NiSi [Pnma], randomly distributed substitutional Sb on Si sites, 3.1 per 100 lattice sites, or 6% of the Si sites
functional: DFT-PBEsol
typical distance from Sb to the nearest Sb: 4.59 Å
typical distance from Sb to the nearest Si: 2.80 Å
typical distance from Sb to the nearest Ni: 2.42 Å
typical distance from Si to the nearest Si: 2.66 Å
typical distance from Si to the nearest Ni: 2.27 Å
typical distance from Ni to the nearest Ni: 2.62 Å